Simulation summary

With r²SCAN, we obtain for Ba2AgScO4 in P4/mmm an electronic permittivity by r2SCAN of 4.48. With r²SCAN+rVV10, we obtain for a (10-1) slab of TlSeS in C2 a surface energy of 0.3 J/m². With r²SCAN, we obtain for CdNpO4 in Cmmm a calculated band gap of 1.4 eV. Calculations on a (001) slab of CaAg2Ga in Pnma with r²SCAN yield a surface energy of 0.9 J/m². Calculations on AuSiP in R3m with a fit to the RPA's screening (on r²SCAN's bands) yield an inverse range of the screening of 1.28 Å⁻¹. With HSE, we obtain for monoclinic lanthanum oxyorthosilicate a calculated least direct gap of 6.30 eV. With r²SCAN, we obtain for Cu2FeSiSe4 in Pmn21 an energy of formation of -0.4 eV per atom. With r²SCAN+rVV10, we obtain for LiSr2Ge3 in Fmmm a spin polarisation of the current, negative for the minority spin of 0.00 %, a root-mean-square Fermi velocity of 2.96 10⁵ m/s, a lowest plasma frequency of any direction of 1.12 eV, a resistivity times mean free path of 88.2 10⁻¹⁶ Ω m², a resistivity times mean free path, along the best axis of 57.7 10⁻¹⁶ Ω m² and a resistivity times mean free path, along the worst axis of 152.7 10⁻¹⁶ Ω m². With r²SCAN, of the electrons alone, at long wavelengths, we obtain for ordered Sn0.125Ge0.875Te in R3m a birefringence of 0.631 and a refractive index of 6.036. Calculations on Sc6Mg2N in Fm-3m with r²SCAN yield a net moment of 0.0 μB per atom. With HSE, we obtain for Y6C2O2N in C2/m a free path beyond which half of the heat is carried at 300 K by the Boltzmann equation in HSE06 of 48.8 nm and a share of the heat-carrying phonons' scattering that is by four-phonon collisions at 300 K by the Boltzmann equation in HSE06 of 5.6 %. With r²SCANh, we obtain for calcite-type lutetium borate a static permittivity of 11.